r²SCAN predicts that MnCo<sub>4</sub>Ni<sub>4</sub> (I4/mmm) has a minimum optical phonon frequency ω<sub>min</sub> at the Γ point (imaginary modes negative) of 159.8 cm⁻¹.
PBEsol predicts that TiNbGe (P4/nmm) has a minimum optical phonon frequency ω<sub>min</sub> at the Γ point (imaginary modes negative) of 97.75 cm⁻¹.
PET-MAD-S 1.6 (machine-learned potential) predicts that Ti<sub>8</sub>In (I4/mmm) has a minimum optical phonon frequency ω<sub>min</sub> at the Γ point (imaginary modes negative) of 129.4 cm⁻¹.
PBEsol gives TaPd5Al4 (P4/mmm) a minimum optical phonon frequency ω<sub>min</sub> at the Γ point (imaginary modes negative) of 59.49 cm⁻¹.
PBEsol predicts that Rb<sub>5</sub>H<sub>3</sub>Cl<sub>2</sub> (C2/m) has a minimum optical phonon frequency ω<sub>min</sub> at the Γ point (imaginary modes negative) of 32.40 cm⁻¹.
PBEsol gives In<sub>4</sub>NP<sub>2</sub>As (Cm) a minimum optical phonon frequency ω<sub>min</sub> at the Γ point (imaginary modes negative) of 48.90 cm⁻¹.
PET-OMat-S (machine-learned potential) predicts that Pt<sub>4</sub>NiCu<sub>4</sub> (I4/mmm) has a minimum optical phonon frequency ω<sub>min</sub> at the Γ point (imaginary modes negative) of 78.30 cm⁻¹.
PET-OMat-S (machine-learned potential) gives Ti<sub>2</sub>NbPd (P4/mmm) a minimum optical phonon frequency ω<sub>min</sub> at the Γ point (imaginary modes negative) of 119.8 cm⁻¹.
PET-OMAD-S (machine-learned potential) gives ZrTiPd (P4/nmm) (remark: doubtful: it relaxed to a cell whose proportions differ from the given one's by over 8%) a minimum optical phonon frequency ω<sub>min</sub> at the Γ point (imaginary modes negative) of 76.63 cm⁻¹.
PBEsol gives Pd<sub>6</sub>NiAl<sub>2</sub> (Fmmm) a minimum optical phonon frequency ω<sub>min</sub> at the Γ point (imaginary modes negative) of 102.5 cm⁻¹.
PBEsol gives ordered Cd<sub>0.8</sub>Hg<sub>0.2</sub>Te (Cm) a minimum optical phonon frequency ω<sub>min</sub> at the Γ point (imaginary modes negative) of 24.45 cm⁻¹.
PET-OMat-S (machine-learned potential) gives Mg<sub>3</sub>RuRh<sub>2</sub>Sn<sub>3</sub> (P-62m) a minimum optical phonon frequency ω<sub>min</sub> at the Γ point (imaginary modes negative) of 87.30 cm⁻¹.
PBEsol predicts that tetragonal Ru4IrNiAl4 (No. 99) has a minimum optical phonon frequency ω<sub>min</sub> at the Γ point (imaginary modes negative) of 74.35 cm⁻¹.
PET-OMat-S (machine-learned potential) predicts that Cu<sub>2</sub>GeS<sub>2</sub>Te (Imm2) has a minimum optical phonon frequency ω<sub>min</sub> at the Γ point (imaginary modes negative) of 65.27 cm⁻¹.
PET-MAD-S 1.6 (machine-learned potential) gives Ag2HgSiS3Te (Cm) a minimum optical phonon frequency ω<sub>min</sub> at the Γ point (imaginary modes negative) of 19.35 cm⁻¹.
SevenNet-l3i5 (machine-learned potential) predicts that MoMnIrSi (F-43m) has a minimum optical phonon frequency ω<sub>min</sub> at the Γ point (imaginary modes negative) of 120.3 cm⁻¹.
PBEsol predicts that Sr<sub>3</sub>Au<sub>4</sub>Cu<sub>2</sub> (C2/m) has a minimum optical phonon frequency ω<sub>min</sub> at the Γ point (imaginary modes negative) of 34.44 cm⁻¹.
PBEsol gives Mg<sub>4</sub>Sc<sub>5</sub>Rh (P4/mmm) a minimum optical phonon frequency ω<sub>min</sub> at the Γ point (imaginary modes negative) of 54.41 cm⁻¹.
PBEsol gives BaAg<sub>4</sub>Sb<sub>2</sub> (P4<sub>2</sub>/mnm) a minimum optical phonon frequency ω<sub>min</sub> at the Γ point (imaginary modes negative) of 34.98 cm⁻¹.
PBEsol predicts that PdNiSn<sub>4</sub> (P4/mmm) has a minimum optical phonon frequency ω<sub>min</sub> at the Γ point (imaginary modes negative) of 72.18 cm⁻¹.
SevenNet-0 (machine-learned potential) gives Ca<sub>2</sub>BiF (P4/nmm) a minimum optical phonon frequency ω<sub>min</sub> at the Γ point (imaginary modes negative) of -56.59 cm⁻¹.
PET-OMat-S (machine-learned potential) gives Mn<sub>8</sub>N (Fm-3m) a minimum optical phonon frequency ω<sub>min</sub> at the Γ point (imaginary modes negative) of 110.0 cm⁻¹.
PBEsol predicts that CaInN (P4/nmm) has a minimum optical phonon frequency ω<sub>min</sub> at the Γ point (imaginary modes negative) of 105.0 cm⁻¹.
LDA gives Al<sub>3</sub>AsSb<sub>2</sub> (P6<sub>3</sub>mc) a minimum optical phonon frequency ω<sub>min</sub> at the Γ point (imaginary modes negative) of 33.18 cm⁻¹.
SevenNet-l3i5 (machine-learned potential) predicts that Au<sub>3</sub>Sn<sub>3</sub>Bi (R-3) (remark: doubtful: it relaxed to a cell whose proportions differ from the given one's by over 8%) has a minimum optical phonon frequency ω<sub>min</sub> at the Γ point (imaginary modes negative) of 21.13 cm⁻¹.
PBEsol predicts that Ca<sub>3</sub>Pd<sub>4</sub>Bi<sub>2</sub> (C2/m) has a minimum optical phonon frequency ω<sub>min</sub> at the Γ point (imaginary modes negative) of 36.51 cm⁻¹.
PBEsol predicts that CaCdPH (P6<sub>3</sub>mc) has a minimum optical phonon frequency ω<sub>min</sub> at the Γ point (imaginary modes negative) of 69.13 cm⁻¹.
PBEsol predicts that HfTi2SiO8 (Cmm2) has a minimum optical phonon frequency ω<sub>min</sub> at the Γ point (imaginary modes negative) of -151.4 cm⁻¹.
PBEsol gives LaCu2P2 (P-3m1) a minimum optical phonon frequency ω<sub>min</sub> at the Γ point (imaginary modes negative) of 87.85 cm⁻¹.
MACE-MPA-0 (machine-learned potential) gives Hf<sub>2</sub>ZnN (R-3m) a minimum optical phonon frequency ω<sub>min</sub> at the Γ point (imaginary modes negative) of 85.16 cm⁻¹.
EAM (force field) predicts that Co<sub>3</sub>AgCu<sub>3</sub> (R3m) has a minimum optical phonon frequency ω<sub>min</sub> at the Γ point (imaginary modes negative) of 34.42 cm⁻¹.
PBEsol predicts that TaCu<sub>2</sub> (P6/mmm) has a minimum optical phonon frequency ω<sub>min</sub> at the Γ point (imaginary modes negative) of 102.1 cm⁻¹.